Simulation summary

r²SCAN+rVV10 predicts that TlGaO2 (P212121) has a bulk modulus of 74 GPa.

r²SCAN+D4 gives Pt3Te2 (R-3m) a formation energy from the elements of -0.21 eV/atom.

r²SCAN gives a (111)-oriented Mg4SiN4 surface (Cmcm) a surface energy γ of 1.36 J/m2.

r²SCAN predicts that a (010)-oriented GaAlS3 surface (Cc) has a surface energy γ of 0.49 J/m2.

GGA-PBEsol predicts that NaBa4Be2Ti2B6O18Cl3 (P42nm) has a calculated E_g (direct) of 3.62 eV.

r²SCAN+rVV10 predicts that Sr2HfTiO6 (I4/m) has a cell volume per atom of 12.7 Å3/atom.

r²SCAN+rVV10 predicts that Ir2GaAl (Fm-3m) has a shear modulus of 97 GPa and a modulus of elasticity of 260 GPa.

r²SCAN+rVV10 predicts that ScHO (P21/c) has a formation energy from the elements of -2.40 eV/atom.